First-principles data

polar orthorhombic (Pca21) ZrO2 with Y on 12.5% of the cation sites and compensating vacancies on 3.12% of the O sites, with the dopants filling adjacent cation planes in turn, normal to the polar phase's a axis, stress-free, Zr28Y4O62 cell, uniform polarization reversal through the tetragonal structure; r²SCAN (remark: the same calculation in r2SCAN+rVV10 missed its lab check; the polar phase is strongly distorted; includes an atom's hop to another site; real films switch at far lower fields); intrinsic coercive field from the maximum slope of the switching path, forward: 9.8 MV/cm; homogeneous-switching coercive field from the path's steepest slope, backward: 7.8 MV/cm
HfO2 (polar orthorhombic Pca2₁) doped with Mg on 3.12% of the cation sublattice and charge-balanced by vacancies on 1.56% of O sites, (111) film at +3% biaxial strain, one quasi-random Hf31MgO63 cell, uniform polarization reversal with oxygen crossing the cation planes, through Pbcm; PBEsol (remark: the same calculation in r2SCAN+rVV10 missed its lab check; real films switch at far lower fields); intrinsic coercive field from the maximum slope of the switching path, forward: 19.3 MV/cm; homogeneous-switching coercive field from the path's steepest slope, backward: 18.4 MV/cm